Simulation summary

PBEsol, harmonic gives Ac2CoGaO6 in Fm-3m a PBEsol frequency of the lowest zone-center optical mode (imaginary given as negative) of -81 cm^-1, a PBEsol wavenumber of the highest mode at q = 0 with no LO-TO correction of 728 cm^-1, a min ω<sub>ph</sub>(q) over cell-doubling q (PBEsol, < 0 if imaginary) of 73 cm^-1, a GGA-PBEsol frequency of the leading phonon instability (negative, 0 if absent) of -81 cm^-1, a maximum phonon frequency (PBEsol) of 729 cm^-1 and an octahedral tilt mode frequency (PBEsol, negative if imaginary) of -81 cm^-1.
PBEsol, harmonic gives PrPdZn4 in P-6m2 a PBEsol frequency of the lowest zone-center optical mode (imaginary given as negative) of 82 cm^-1, a PBEsol wavenumber of the highest mode at q = 0 with no LO-TO correction of 229 cm^-1, a min ω<sub>ph</sub>(q) over cell-doubling q (PBEsol, < 0 if imaginary) of 47 cm^-1, a GGA-PBEsol frequency of the leading phonon instability (negative, 0 if absent) of 0 cm^-1, a maximum phonon frequency (PBEsol) of 248 cm^-1 and a ⟨ω<sub>ph</sub>⟩ from PBEsol of 127 cm^-1.